DFT results

When Ti4Si5Ge3 in Cm (on the lattice of Zr4Si5Ge3) is calculated with HSE06 hybrid DFT, the density of states within about 0.4 eV of the Fermi level is 0.310 states/eV per atom.
We ran rev-vdW-DF2 on ZrHf4S8Te2 in C2/m (at 1.5 GPa) and found that its density of states within about 0.4 eV of the Fermi level is 0.205 states/eV per atom.
When V7NbB8 in C2 (+3% biaxial strain in the (001) plane, other dimensions held) is calculated with v2-sregTM, the density of states within about 0.4 eV of the Fermi level is 0.393 states/eV per atom.
When MgAgZn2Te4 in Ama2 is calculated with r2SCAN meta-GGA, the density of states within about 0.4 eV of the Fermi level is 0.393 states/eV per atom, the shear modulus (Hill average) is 12.51 GPa, the Young's modulus (Hill average) is 34.31 GPa, the Poisson's ratio (Hill average) is 0.372, the longitudinal speed of sound in a polycrystal is 3.410 km/s and the transverse speed of sound in a polycrystal is 1.541 km/s.